Computed values

r2SCAN+D4, for the best-conducting or the mean polarisation run on Sc4Ir3 [R-3m] (remark: above a zero of ε1 at 0.77 eV that is too damped to count) finished: lowest plasmon excitation energy (polarization-averaged or polarized along the best-conducting direction) = 12.10 eV